First-principles data

| formula | space group | functional | result |
|---|---|---|---|
| Mg2Zn4Se5Te | P3m1 | PET-OMat-S (machine-learned potential) | elastic constant C44 15.84 GPa; Poisson's ratio (Hill average) 0.320; longitudinal speed of sound in a polycrystal 4.094 km/s; transverse speed of sound in a polycrystal 2.108 km/s; elastic Debye temperature 237.9 K |
| PtZn3 | P-6m2, No. 187 | MACE-MPA-0 (machine-learned potential) | elastic constant C44 35.49 GPa; Poisson's ratio (Hill average) 0.331; longitudinal speed of sound in a polycrystal 3.574 km/s; transverse speed of sound in a polycrystal 1.797 km/s; elastic Debye temperature 243.6 K |
| RuPtZnAl | F-43m, No. 216 | HISS | elastic constant C44 133.3 GPa; Poisson's ratio (Hill average) 0.264; longitudinal speed of sound in a polycrystal 5.692 km/s; transverse speed of sound in a polycrystal 3.223 km/s; elastic Debye temperature 449.2 K |
| Ca2Pd3Ga | R-3m, No. 166 | MACE-MPA-0 (machine-learned potential) | elastic constant C44 24.03 GPa; Poisson's ratio (Hill average) 0.308; longitudinal speed of sound in a polycrystal 4.325 km/s; transverse speed of sound in a polycrystal 2.277 km/s; elastic Debye temperature 282.5 K |
| Ca2PtSe | R-3m, No. 166 | PET-MAD-S 1.6+D3(BJ) (machine-learned potential) | elastic constant C44 38.81 GPa; Poisson's ratio (Hill average) 0.264; longitudinal speed of sound in a polycrystal 3.834 km/s; transverse speed of sound in a polycrystal 2.173 km/s; elastic Debye temperature 246.6 K |
| ScCuOS | R-3m, No. 166 | MACE-MPA-0 (machine-learned potential) | elastic constant C44 63.33 GPa; Poisson's ratio (Hill average) 0.290; longitudinal speed of sound in a polycrystal 6.310 km/s; transverse speed of sound in a polycrystal 3.431 km/s; elastic Debye temperature 474.8 K |
| CsBaAs | P4/nmm, No. 129 | PET-OMAD-S (machine-learned potential) | elastic constant C44 0.98 GPa; Poisson's ratio (Hill average) 0.377 |
| ZrTi5N6 | P-3m1, No. 164 | PET-OMAD-S (machine-learned potential) | elastic constant C44 193.7 GPa; Poisson's ratio (Hill average) 0.253; longitudinal speed of sound in a polycrystal 8.942 km/s; transverse speed of sound in a polycrystal 5.139 km/s; elastic Debye temperature 797.1 K |
| HgZn2S2Te | P3m1, No. 156 | PET-MAD-S 1.6 (machine-learned potential) | elastic constant C44 15.97 GPa; Poisson's ratio (Hill average) 0.341; longitudinal speed of sound in a polycrystal 3.772 km/s; transverse speed of sound in a polycrystal 1.852 km/s; elastic Debye temperature 213.3 K |
| MgZn3Se4 | P3m1, No. 156 | PET-OMat-S (machine-learned potential) | elastic constant C44 19.65 GPa; Poisson's ratio (Hill average) 0.304; longitudinal speed of sound in a polycrystal 4.283 km/s; transverse speed of sound in a polycrystal 2.271 km/s; elastic Debye temperature 260.3 K |
| Be3Zn2Se2Te3 | R3m, No. 160 | PET-OMat-S (machine-learned potential) | elastic constant C44 28.21 GPa; Poisson's ratio (Hill average) 0.256; longitudinal speed of sound in a polycrystal 4.404 km/s; transverse speed of sound in a polycrystal 2.521 km/s; elastic Debye temperature 292.5 K |
| NbMn4Mg | F-43m, No. 216 | PBEsol | elastic constant C44 69.55 GPa; largest spin moment on one atom 0.409 μB; Poisson's ratio (Hill average) 0.358; longitudinal speed of sound in a polycrystal 6.384 km/s; transverse speed of sound in a polycrystal 3.005 km/s; elastic Debye temperature 432.6 K |
| SiGe13 | I-4m2 | PET-OMat-S (machine-learned potential) | elastic constant C44 54.18 GPa; Poisson's ratio (Hill average) 0.198; Vickers hardness (empirical estimate) 6.576 GPa; longitudinal speed of sound in a polycrystal 4.870 km/s; transverse speed of sound in a polycrystal 2.989 km/s; elastic Debye temperature 342.1 K |
| Pd3AgCu2 | P4/mmm | PET-OMAD-S (machine-learned potential) | elastic constant C44 94.70 GPa; Poisson's ratio (Hill average) 0.380; longitudinal speed of sound in a polycrystal 4.372 km/s; transverse speed of sound in a polycrystal 1.921 km/s; elastic Debye temperature 268.8 K |
| HfRuFe4 | F-43m, No. 216 | PBEsol | elastic constant C44 109.8 GPa; largest spin moment on one atom 1.924 μB; Poisson's ratio (Hill average) 0.267; longitudinal speed of sound in a polycrystal 5.251 km/s; transverse speed of sound in a polycrystal 2.958 km/s; elastic Debye temperature 420.4 K |
| BiGaO3 | R3c | PET-OMAD-S (machine-learned potential) | elastic constant C44 39.94 GPa; Poisson's ratio (Hill average) 0.332; longitudinal speed of sound in a polycrystal 4.460 km/s; transverse speed of sound in a polycrystal 2.235 km/s; elastic Debye temperature 325.6 K |
| LaAuPb | P63mc | HSE06 | elastic constant C44 45.85 GPa; Poisson's ratio (Hill average) 0.263; longitudinal speed of sound in a polycrystal 3.275 km/s; transverse speed of sound in a polycrystal 1.856 km/s; elastic Debye temperature 204.5 K |
| In7P5As2 | R3m, No. 160 | PBEsol | elastic constant C44 26.56 GPa; Poisson's ratio (Hill average) 0.293; Vickers hardness (empirical estimate) 4.569 GPa; longitudinal speed of sound in a polycrystal 4.536 km/s; transverse speed of sound in a polycrystal 2.454 km/s; elastic Debye temperature 274.6 K |
| Pt4S7Te | R3m, No. 160 | PET-MAD-S 1.6 (machine-learned potential) | elastic constant C44 24.17 GPa; Poisson's ratio (Hill average) 0.303; longitudinal speed of sound in a polycrystal 3.338 km/s; transverse speed of sound in a polycrystal 1.775 km/s; elastic Debye temperature 212.0 K |
| BaCdS2O8 | R-3, No. 148 | MACE-MPA-0 (machine-learned potential) | elastic constant C44 28.63 GPa; Poisson's ratio (Hill average) 0.283; longitudinal speed of sound in a polycrystal 4.182 km/s; transverse speed of sound in a polycrystal 2.302 km/s; elastic Debye temperature 315.0 K |
| CaCuGa6 | P4/mmm, No. 123 | MACE-MPA-0 (machine-learned potential) | elastic constant C44 24.19 GPa; Poisson's ratio (Hill average) 0.314; longitudinal speed of sound in a polycrystal 3.885 km/s; transverse speed of sound in a polycrystal 2.024 km/s; elastic Debye temperature 252.7 K |
| Cd2Hg2ZnS5 | R3m | Stillinger-Weber (force field) | elastic constant C44 27.88 GPa; Poisson's ratio (Hill average) 0.304; longitudinal speed of sound in a polycrystal 4.412 km/s; transverse speed of sound in a polycrystal 2.340 km/s; elastic Debye temperature 270.6 K |
| La2Ni2GeSi | P-6m2, No. 187 | PET-OMat-S (machine-learned potential) | elastic constant C44 28.91 GPa; Poisson's ratio (Hill average) 0.372; longitudinal speed of sound in a polycrystal 4.229 km/s; transverse speed of sound in a polycrystal 1.906 km/s; elastic Debye temperature 232.2 K |
| MgGa4 | I4/m, No. 87 | MACE-MPA-0 (machine-learned potential) | elastic constant C44 12.82 GPa; Poisson's ratio (Hill average) 0.414; longitudinal speed of sound in a polycrystal 3.238 km/s; transverse speed of sound in a polycrystal 1.237 km/s; elastic Debye temperature 157.1 K |
| B7NP6 | I-4m2, No. 119 | PET-OMAD-S (machine-learned potential) | elastic constant C44 103.3 GPa; Poisson's ratio (Hill average) 0.224; Vickers hardness (empirical estimate) 18.00 GPa; longitudinal speed of sound in a polycrystal 10.48 km/s; transverse speed of sound in a polycrystal 6.248 km/s; elastic Debye temperature 934.5 K |
| Ga3B2Bi5 | I-4m2, No. 119 | PET-OMAD-S (machine-learned potential) | elastic constant C44 28.38 GPa; Poisson's ratio (Hill average) 0.312; longitudinal speed of sound in a polycrystal 3.207 km/s; transverse speed of sound in a polycrystal 1.678 km/s; elastic Debye temperature 186.7 K |
| In2AsBi | I-42d | PET-MAD-S 1.6+D3(BJ) (machine-learned potential) | elastic constant C44 29.08 GPa; Poisson's ratio (Hill average) 0.302; longitudinal speed of sound in a polycrystal 3.391 km/s; transverse speed of sound in a polycrystal 1.805 km/s; elastic Debye temperature 188.3 K |
| Rb2Ag2SeTe | P-6m2, No. 187 | PBEsol | elastic constant C44 12.40 GPa; Poisson's ratio (Hill average) 0.270; longitudinal speed of sound in a polycrystal 3.082 km/s; transverse speed of sound in a polycrystal 1.731 km/s; elastic Debye temperature 182.3 K |
| AuInSn | F-43m | PBEsol | elastic constant C44 15.83 GPa; Poisson's ratio (Hill average) 0.396; longitudinal speed of sound in a polycrystal 3.128 km/s; transverse speed of sound in a polycrystal 1.300 km/s; elastic Debye temperature 151.9 K |
| Ga2TeSe | R3m, No. 160 | SevenNet-l3i5+D3(BJ) (machine-learned potential) | elastic constant C44 7.26 GPa; Poisson's ratio (Hill average) 0.322 |
| NbTi5C6 | P-3m1, No. 164 | PET-MAD-S 1.6 (machine-learned potential) | elastic constant C44 188.3 GPa; Poisson's ratio (Hill average) 0.210; longitudinal speed of sound in a polycrystal 9.480 km/s; transverse speed of sound in a polycrystal 5.744 km/s; elastic Debye temperature 865.3 K |
| KNa2Au3As2 | R-3m, No. 166 | PBEsol | elastic constant C44 17.11 GPa; Poisson's ratio (Hill average) 0.310; longitudinal speed of sound in a polycrystal 2.701 km/s; transverse speed of sound in a polycrystal 1.417 km/s; elastic Debye temperature 164.8 K |